DFT results

Calculations on the reaction O-H* + HfI4 → O-HfI3* + HI at a full inhibitor layer of (dimethylamino)trimethylsilane (bound by SiMe3(NMe2) + H* → SiC3H9* + C2H7N; 2.5 per nm²) on amorphous HfO2 with 6.7 OH per nm² (1.19 nm² cell, gas at 10 Pa) with transition-state theory on optB88-vdW//r²SCAN+rVV10 (remark: not checked against measurements; one patch of a glass that a learned potential made; with estimated vibrations) yield a log10 of the rate constant from the adsorbed state in s⁻¹ at 250 °C of -0.7.
Calculations on the reaction GeCl4 → GeCl3* + Cl* on amorphous Al2O3 with 7.2 OH per nm² (1.11 nm² cell, gas at 10 Pa) with transition-state theory on HSE06-D3(BJ)//r²SCAN+rVV10 (remark: r2SCAN+rVV10 missed its lab check on sticking probabilities; a lower path may exist; includes a surface proton's move; one patch of a glass that a learned potential made; the saddle may be that of another motion; the slab has a lower form; with estimated vibrations) yield a log10 of the rate constant from the adsorbed state in s⁻¹ at 250 °C of 4.3.
Calculations on the reaction O-[C4H12NSi]* + RuCp2 → O-Ru(C5H5)* + [C4H12NSi]C5H5 (RuCp2 = bis(cyclopentadienyl)ruthenium) at a full inhibitor layer of bis(dimethylamino)dimethylsilane (bound by SiMe2(NMe2)2 + H* → SiC4H12N* + C2H7N; 2.1 per nm²) on amorphous SiO2 surface bearing 4.1 OH groups per nm² (1.45 nm² supercell, gas pressure 10 Pa) with transition-state theory on ωB97M-V//r²SCAN+rVV10 (remark: not checked against measurements; a higher saddle may lie on the way; from a constrained structure, not a true saddle; one patch of a glass that a learned potential made; the slab has a lower form; with estimated vibrations) yield a log10 of the rate constant from the adsorbed state in s⁻¹ at 250 °C of -29.1.
Calculations on the reaction [C4H7O2]* + HfCl4 → Cl* + [C4H7O2]HfCl3 at a full inhibitor layer of butanoic acid (bound by nPrCOOH + NH2* → C4H7O2* + NH3; 4.3 per nm²) on amorphous Si3N4 film surface with NH2 and NH site densities of 4.3 and 4.3 nm⁻², respectively (1.16 nm² supercell, gas pressure 10 Pa) with transition-state theory on ωB97M-V//r²SCAN+rVV10 (remark: not checked against measurements; a higher saddle may lie on the way; an unconfirmed saddle; its edge-sharing tetrahedra may be unusually reactive; one patch of a glass that a learned potential made; the slab has a lower form; with estimated vibrations) yield a log10 of the rate constant from the adsorbed state in s⁻¹ at 250 °C of -16.1.
With transition-state theory on optB88-vdW//r²SCAN+rVV10, we obtain for the reaction Hf(MeCp)2Me(OMe) → Hf(MeCp)2(OMe)* + Me* (Hf(MeCp)2Me(OMe) = methoxo(methyl)bis(methylcyclopentadienyl)hafnium) at a full inhibitor layer of acetic acid (bound by AcOH → C2H3O2* + ½ H2; 7.6 per nm²), less one molecule per cell, on clean (0001) facet of Ru (1.57 nm² supercell, gas pressure 10 Pa) (remark: not checked against measurements; a surface atom is drawn up, over an unknown barrier; from a constrained structure, not a true saddle; the inhibitors move aside, over an unknown barrier; with estimated vibrations) a log10 of the rate constant from the adsorbed state in s⁻¹ at 250 °C of -30.3.
With transition-state theory on optB88-vdW//r²SCAN+rVV10, we obtain for the reaction FC6H4NH2 → C6H5FN* + H* (by C-H scission) on clean (110) facet of W (1.13 nm² supercell, gas pressure 10 Pa) (remark: r2SCAN+rVV10 missed its lab check on sticking probabilities; with estimated vibrations) a log10 of the rate constant from the adsorbed state in s⁻¹ at 250 °C of 6.0.
With transition-state theory on optB88-vdW//r²SCAN+rVV10, we obtain for the reaction HfCp2Me2 → Hf(C5H5)2Me* + Me* (opening one of the surface's Si-Si bonds; HfCp2Me2 = bis(cyclopentadienyl)dimethylhafnium) on Si(100)-(2×1) with two H per dimer, one on each dimer atom (1.18 nm² supercell, gas pressure 10 Pa) (remark: r2SCAN+rVV10 missed its lab check on sticking probabilities; a lower path may exist; with estimated vibrations) a log10 of the rate constant from the adsorbed state in s⁻¹ at 250 °C of -9.2.
With transition-state theory on rev-vdW-DF2//r²SCAN+rVV10, we obtain for the reaction Ru(EtCp)(dmpd) → Ru(dmpd)* + EtCp* (Ru(EtCp)(dmpd) = (2,4-dimethylpentadienyl)(ethylcyclopentadienyl)ruthenium) at a full inhibitor layer of butanal (bound by butanal → C4H7O* + ½ H2; 5.6 per nm²) on clean (100) surface of TiN (1.78 nm² supercell, gas pressure 10 Pa) (remark: not checked against measurements; a surface atom is drawn up, over an unknown barrier; from a constrained structure, not a true saddle; with estimated vibrations) a log10 of the rate constant from the adsorbed state in s⁻¹ at 250 °C of -53.6.
With transition-state theory on rev-vdW-DF2//r²SCAN+rVV10, we obtain for the reaction [I]* + HfCp(NMe2)3 → NMe2* + [I]Hf(C5H5)(NMe2)2 (HfCp(NMe2)3 = (cyclopentadienyl)tris(dimethylamido)hafnium) at a full inhibitor layer of iodoethane (bound by EtI → C2H5* + I*; 2.7 per nm²) on clean (111) facet of Cu (1.48 nm² supercell, gas pressure 10 Pa) (remark: not checked against measurements; from a constrained structure, not a true saddle; with estimated vibrations) a log10 of the rate constant from the adsorbed state in s⁻¹ at 250 °C of -5.8.